Simulation summary

We ran the study of doping limits (r2SCAN, against HSE06's band edges) on Ga₁₁O₁₅N (P1, #1) and found that its n-type doping limit below the conduction-band bottom is -0.03 eV and its p-type doping limit above the valence-band top is 3.23 eV.
When ordered GaAs₀.₈₇₅P₀.₁₂₅ (F-43m, #216) is calculated with an optimally tuned hybrid (PBE-based), the tuned share of exact exchange at short range is 27.1 % and the spread of the Wannier function that it's tuned on is 3.64 Å².
When a (001)-oriented CaTb₂Se₄ surface (Pnma, #62) is calculated with r2SCAN+rVV10 (remark: 4f levels left out), the semilocal ionisation energy is 5.65 eV and the semilocal electron affinity is 4.20 eV.
When Nb₁₄S₅ (Pnma, #62) is calculated with r²SCAN, the density is 7.76 g/cm³, the energy above competing phases is -10 meV/atom, the cohesive energy is 6.17 eV/atom and the states at Fermi level is 0.50 per eV per atom.
We ran r2SCAN+rVV10 on cobaltite (cobalt sulfarsenide) and found that its formation energy is -0.5 eV per atom.
When a (111)-oriented BaSrMgWO₆ surface (F-43m, #216) is calculated with r²SCAN, the surface energy is 1.3 J/m².
When Sr₂Al₃Ge (Cm, #8) is calculated with r²SCAN, the volume is 25 Å³ per atom.
We ran G₀W₀@r2SCAN on ScAlCO (P6₃mc, #186) and found that its theoretical band gap by G0W0 is 2.57 eV.